Calculated properties

amorphous multicomponent oxide with In, Ga and Zn cations in a mole ratio of 2:1:1, Zn atom (bonded to 4 O; 3.90 Å from the defect) at an O vacancy (charge 0; the missing O was bonded to 2 In and 2 Zn; nearest metals Zn at 1.6 Å, Zn at 1.9 Å, In at 2.1 Å, In at 2.5 Å and Ga at 3.4 Å) by HSE06 on r2SCAN geometries (remark: such values missed their lab check; a learned potential made the glass) → C_Q(⁶⁷Zn) 14.4 MHz